| compound | functional | remark | decadic logarithm of the forward rate coefficient in s⁻¹ at 200 °C | decadic logarithm of the forward rate coefficient in s⁻¹ at 300 °C | decadic logarithm of the forward rate coefficient in s⁻¹ at 400 °C | log10 of the reverse rate coefficient in s⁻¹ per surface site at 300 °C, for unit coverages of the reacting species |
|---|---|---|---|---|---|---|
| CH2CHCH* dissociation to CHCHCH* + H* on the NiAl(110) surface exposing both Al and Ni | harmonic transition-state theory on rev-vdW-DF2 | this method missed its lab check on barriers | 7.4 | 8.4 | 9.2 | 7.7 |
| the reaction SiH* → H* + Si* on Mo(111) | harmonic transition-state theory on RPBE//rev-vdW-DF2 | - | 11.7 | 12.0 | 12.2 | 7.8 |